{"formula": "Rb₂NaU₂O₇", "sg": "Cmcm, No. 63", "xc": "r2SCAN+U shifted to the HSE06 gap", "long-wavelength index of refraction": 1.92, "electronic contribution to the dielectric constant": 3.67, "refractive index at a wavelength of 589 nm": 1.97, "long-wavelength Δn": 0.034, "optical birefringence at 589 nm": 0.029, "Abbe number": 25}
{"formula": "Ba₂CrO₄", "sg": "P2₁/c, No. 14", "xc": "r2SCAN+U shifted to the HSE06 gap", "long-wavelength index of refraction": 1.94, "electronic contribution to the dielectric constant": 3.75, "refractive index at a wavelength of 589 nm": 1.98, "long-wavelength Δn": 0.072, "optical birefringence at 589 nm": 0.080, "Abbe number": 27}
{"formula": "GdTmH₂Cl₄", "sg": "P6̄m2, No. 187", "xc": "r2SCAN+rVV10 shifted to the HSE06 gap", "long-wavelength index of refraction": 1.91, "electronic contribution to the dielectric constant": 3.65, "refractive index at a wavelength of 589 nm": 1.94, "long-wavelength Δn": 0.103, "optical birefringence at 589 nm": 0.113, "Abbe number": 40}
{"formula": "C9H16B9CoP2", "sg": "P-1", "xc": "r2SCAN+rVV10 shifted to the HSE06 gap", "long-wavelength index of refraction": 2.02, "electronic contribution to the dielectric constant": 4.07, "refractive index at a wavelength of 589 nm": 2.10, "long-wavelength Δn": 0.166, "optical birefringence at 589 nm": 0.238, "Abbe number": 14}
{"formula": "LiTlHPO₃", "sg": "C2, No. 5", "xc": "r2SCAN shifted to the HSE06 gap with spin–orbit coupling", "long-wavelength index of refraction": 1.87, "electronic contribution to the dielectric constant": 3.48, "refractive index at a wavelength of 589 nm": 1.91, "long-wavelength Δn": 0.037, "optical birefringence at 589 nm": 0.047, "Abbe number": 25}
{"formula": "LaYCo₂O₆", "sg": "Pmc2₁, No. 26", "xc": "r2SCAN+U shifted to the HSE06 gap", "long-wavelength index of refraction": 2.40, "electronic contribution to the dielectric constant": 5.74, "refractive index at a wavelength of 589 nm": 2.55, "long-wavelength Δn": 0.012, "optical birefringence at 589 nm": 0.014, "Abbe number": 10}
{"formula": "Li₂AgGeF₈", "sg": "Cmmm, No. 65", "xc": "r2SCAN shifted to the HSE06 gap", "long-wavelength index of refraction": 1.58, "electronic contribution to the dielectric constant": 2.51, "refractive index at a wavelength of 589 nm": 1.66, "long-wavelength Δn": 0.317, "optical birefringence at 589 nm": 0.483, "direct absorption edge (α = 1 μm⁻¹) [eV]": 3.08}
{"formula": "Cu₂GeS₃", "sg": "Cmc2₁, No. 36", "xc": "r2SCAN shifted to the HSE06 gap", "long-wavelength index of refraction": 2.96, "electronic contribution to the dielectric constant": 8.73, "refractive index at a wavelength of 589 nm": 3.53, "long-wavelength Δn": 0.133, "optical birefringence at 589 nm": 0.217, "direct absorption edge (α = 1 μm⁻¹) [eV]": 1.52}
{"formula": "CdGa₂Cl₄", "sg": "Pbam, No. 55", "xc": "r2SCAN+rVV10 shifted to the HSE06 gap", "long-wavelength index of refraction": 2.04, "electronic contribution to the dielectric constant": 4.18, "refractive index at a wavelength of 589 nm": 2.13, "long-wavelength Δn": 0.043, "optical birefringence at 589 nm": 0.054, "Abbe number": 16}
{"formula": "PmSmO₂Cl₂", "sg": "P4mm, No. 99", "xc": "r2SCAN shifted to the HSE06 gap", "long-wavelength index of refraction": 1.99, "electronic contribution to the dielectric constant": 3.95, "refractive index at a wavelength of 589 nm": 2.02, "long-wavelength Δn": 0.040, "optical birefringence at 589 nm": 0.042, "Abbe number": 44}
{"formula": "Sr₂AuN", "sg": "R3m, No. 160", "xc": "r2SCAN shifted to the HSE06 gap", "long-wavelength index of refraction": 2.99, "electronic contribution to the dielectric constant": 8.95, "refractive index at a wavelength of 589 nm": 3.84, "long-wavelength Δn": 0.066, "optical birefringence at 589 nm": 0.603, "direct absorption edge (α = 1 μm⁻¹) [eV]": 1.33}
{"formula": "C₂₆H₂₆N₂S₄", "sg": "P1, No. 1", "xc": "r2SCAN+rVV10 shifted to the HSE06 gap", "long-wavelength index of refraction": 1.84, "electronic contribution to the dielectric constant": 3.40, "refractive index at a wavelength of 589 nm": 1.96, "long-wavelength Δn": 0.195, "optical birefringence at 589 nm": 0.313, "direct absorption edge (α = 1 μm⁻¹) [eV]": 2.14}
{"formula": "Sr₂YNbO₆", "sg": "C2/m, No. 12", "xc": "r2SCAN shifted to the HSE06 gap", "long-wavelength index of refraction": 2.00, "electronic contribution to the dielectric constant": 4.02, "refractive index at a wavelength of 589 nm": 2.05, "long-wavelength Δn": 0.020, "optical birefringence at 589 nm": 0.021, "Abbe number": 32}
{"formula": "KAg₂Hg₂F₇", "sg": "Imm2, No. 44", "xc": "r2SCAN shifted to the HSE06 gap", "long-wavelength index of refraction": 1.73, "electronic contribution to the dielectric constant": 2.98, "refractive index at a wavelength of 589 nm": 1.81, "long-wavelength Δn": 0.038, "optical birefringence at 589 nm": 0.018, "direct absorption edge (α = 1 μm⁻¹) [eV]": 2.53}
{"formula": "C6H18MgN4O12S2", "sg": "P-1", "xc": "r2SCAN+rVV10 shifted to the HSE06 gap", "long-wavelength index of refraction": 1.60, "electronic contribution to the dielectric constant": 2.55, "refractive index at a wavelength of 589 nm": 1.62, "long-wavelength Δn": 0.171, "optical birefringence at 589 nm": 0.184, "Abbe number": 48}
{"formula": "Rb₂TbBiSe₄", "sg": "P2/m, No. 10", "xc": "r2SCAN+rVV10 shifted to the HSE06 gap", "long-wavelength index of refraction": 2.58, "electronic contribution to the dielectric constant": 6.68, "refractive index at a wavelength of 589 nm": 2.86, "long-wavelength Δn": 0.218, "optical birefringence at 589 nm": 0.349, "direct absorption edge (α = 1 μm⁻¹) [eV]": 2.72}
{"formula": "AmNbO₄", "sg": "P2/c, No. 13", "xc": "r2SCAN shifted to the HSE06 gap", "long-wavelength index of refraction": 2.13, "electronic contribution to the dielectric constant": 4.54, "refractive index at a wavelength of 589 nm": 2.18, "long-wavelength Δn": 0.138, "optical birefringence at 589 nm": 0.149, "Abbe number": 31}
{"formula": "LiAgF4", "sg": "C2/c", "xc": "r2SCAN shifted to the HSE06 gap", "long-wavelength index of refraction": 1.75, "electronic contribution to the dielectric constant": 3.05, "refractive index at a wavelength of 589 nm": 1.80, "long-wavelength Δn": 0.255, "optical birefringence at 589 nm": 0.289, "Abbe number": 18}
{"formula": "AlPSeS3", "sg": "P1", "xc": "r2SCAN shifted to the HSE06 gap", "long-wavelength index of refraction": 2.28, "electronic contribution to the dielectric constant": 5.20, "refractive index at a wavelength of 589 nm": 2.38, "long-wavelength Δn": 0.088, "optical birefringence at 589 nm": 0.097, "Abbe number": 18}
{"formula": "PbN₂I₂", "sg": "C2/m, No. 12", "xc": "r2SCAN shifted to the HSE06 gap with spin–orbit coupling", "long-wavelength index of refraction": 2.24, "electronic contribution to the dielectric constant": 5.01, "refractive index at a wavelength of 589 nm": 2.49, "long-wavelength Δn": 0.142, "optical birefringence at 589 nm": 0.250, "direct absorption edge (α = 1 μm⁻¹) [eV]": 2.64}
{"formula": "MgCrSi₄O₁₀", "sg": "P4/ncc, No. 130", "xc": "r2SCAN+U shifted to the HSE06 gap", "long-wavelength index of refraction": 1.62, "electronic contribution to the dielectric constant": 2.61, "refractive index at a wavelength of 589 nm": 1.63, "long-wavelength Δn": 0.003, "optical birefringence at 589 nm": 0.005, "Abbe number": 62}
{"formula": "Rb₂SnSeS₂", "sg": "C2/m, No. 12", "xc": "r2SCAN+rVV10 shifted to the HSE06 gap", "long-wavelength index of refraction": 2.02, "electronic contribution to the dielectric constant": 4.08, "refractive index at a wavelength of 589 nm": 2.12, "long-wavelength Δn": 0.168, "optical birefringence at 589 nm": 0.203, "Abbe number": 14}
{"formula": "CsU(PO₄)₂", "sg": "C2/m, No. 12", "xc": "r2SCAN+U shifted to the HSE06 gap", "long-wavelength index of refraction": 1.67, "electronic contribution to the dielectric constant": 2.78, "refractive index at a wavelength of 589 nm": 1.70, "long-wavelength Δn": 0.017, "optical birefringence at 589 nm": 0.020, "Abbe number": 28}
{"formula": "SrSc₂O₄", "sg": "Cmcm, No. 63", "xc": "r2SCAN shifted to the HSE06 gap", "long-wavelength index of refraction": 1.97, "electronic contribution to the dielectric constant": 3.89, "refractive index at a wavelength of 589 nm": 2.01, "long-wavelength Δn": 0.022, "optical birefringence at 589 nm": 0.025, "Abbe number": 39}